Q: What does DFT (r2SCAN) give for Ta4InC2S (space group P-6m2)?
A: The imaginary part of the interband dielectric function at 3 eV is 13 and the imaginary part of the interband dielectric function at 5 eV is 11.

Q: What does DFT (r2SCAN) give for Sc4CoNi2Rh (space group R-3m)?
A: The imaginary part of the interband dielectric function at 0.5 eV is 46, the imaginary part of the interband dielectric function at 0.75 eV is 25, the imaginary part of the interband dielectric function at 1 eV is 25, the imaginary part of the interband dielectric function at 1.25 eV is 26, the imaginary part of the interband dielectric function at 1.5 eV is 18 and the imaginary part of the interband dielectric function at 2 eV is 10.

Q: What does DFT (r2SCAN) give for TaWPd6 (space group Pmm2)?
A: The imaginary part of the interband dielectric function at 0.5 eV is 43, the imaginary part of the interband dielectric function at 0.75 eV is 30, the imaginary part of the interband dielectric function at 1 eV is 26, the imaginary part of the interband dielectric function at 1.25 eV is 28, the imaginary part of the interband dielectric function at 1.5 eV is 33 and the imaginary part of the interband dielectric function at 2 eV is 29.

Task: estimate the DFT (r2SCAN) result for AuHf4S8 (space group F-43m).
Answer: imaginary part of the interband dielectric function at 0.5 eV 0.91, imaginary part of the interband dielectric function at 0.75 eV 0.38, imaginary part of the interband dielectric function at 1 eV 0.66, imaginary part of the interband dielectric function at 1.25 eV 0.86, imaginary part of the interband dielectric function at 1.5 eV 1.1 and imaginary part of the interband dielectric function at 2 eV 1.5